{"formula": "ZrSnO4", "sg": "#15", "xc": "DFT (r2SCAN)", "square root of the a-axis mean-square displacement of Zr at 298 K [angstrom]": 0.060, "Zr rms displacement from equilibrium along b, ⟨u_b²⟩^(1/2), at 298 K [angstrom]": 0.058, "root mean square atomic displacement (Zr, ∥ c, 298 K) [angstrom]": 0.061, "square root of the a-axis mean-square displacement of Sn at 298 K [angstrom]": 0.053, "Sn rms displacement from equilibrium along b, ⟨u_b²⟩^(1/2), at 298 K [angstrom]": 0.060, "root mean square atomic displacement (Sn, ∥ c, 298 K) [angstrom]": 0.050}
{"formula": "P2Se", "sg": "#11", "case": "at 600 K", "xc": "r2SCAN+rVV10", "lattice thermal conductivity (κl) along [100] [W m⁻¹ K⁻¹]": 2.3, "κL along b [W m⁻¹ K⁻¹]": 10, "LTC along the c-axis [W m⁻¹ K⁻¹]": 0.90}